DFT results

- Al3As2Sb (space group Cm), Ge substituting for Al (next to 3 As and 1 Sb), 1 in 15: LDA (remark: doubtful: it includes the strain energy of another functional's geometry) substitution energy 1.62 eV
- Al2NP (space group P3m1), Se substituting for P, 1 in 9: WC (remark: doubtful: it includes the strain energy of another functional's geometry) substitution energy 0.12 eV
- Ga2InAsSb2 (space group P3m1), Te_{Sb} center (next to 1 Ga and 3 In), 1 out of 8: MACE-MPA-0 (machine-learned potential) substitution energy -0.42 eV
- marcasite-type RuSb2 (space group Pnnm), Ag_{Ru} center, 1 out of 8: vdW-DF-cx (remark: doubtful: it includes the strain energy of another functional's geometry) substitution energy 1.34 eV
- B2 YZn, Cu_{Zn} center, 1 out of 16: SCAN (remark: doubtful: it includes the strain energy of another functional's geometry) substitution energy 0.29 eV
- WMoGeSi3 (space group P4mm), Nb substituting for Mo, 1 in 4: PBE+rVV10L (remark: doubtful: it includes the strain energy of another functional's geometry) substitution energy 0.00 eV
- full-Heusler CrCo2Al, Mo_{Cr} center, 1 out of 8: PBEsol substitution energy -0.08 eV
- Lu2IrAgBi2 (space group R3m), Ru_{Ir} center, 1 out of 4: SevenNet-0 (machine-learned potential) substitution energy 0.67 eV
- CuNbO3 (space group R-3c), Zr_{Nb} center, 1 out of 8: PW91 (remark: doubtful: it includes the strain energy of another functional's geometry) substitution energy -1.47 eV
- Zr2NbC2N (space group P-3m1), W_{Nb} center, 1 out of 4: LDA substitution energy 1.18 eV
- zinc-blende GaN, Sn_{Ga} center, 1 out of 16: PBEsol (remark: doubtful) substitution energy 2.77 eV
- L12 AgAu3 (space group Pm-3m), Li_{Ag} center, 1 out of 8: PET-OMat-S (machine-learned potential) substitution energy -1.30 eV
- TaW2Mo2N5 (space group P-6m2), vanadium incorporated on the W sublattice, 1 out of 8: r2SCAN substitution energy -2.81 eV
- CaMnF4 (space group I4/mcm), In_{Ca} center, 1 out of 4: PBE substitution energy 5.96 eV
- cubic Li3Bi (space group Fm-3m), Ca substituting for Li (next to 4 Bi and 4 Li), 1 in 24: SevenNet-0 (machine-learned potential) substitution energy 0.12 eV
- α-SnO, Sb_{Sn} center, 1 out of 16: PET-OMat-S (machine-learned potential) (remark: doubtful: it includes the strain energy of another functional's geometry) substitution energy 1.04 eV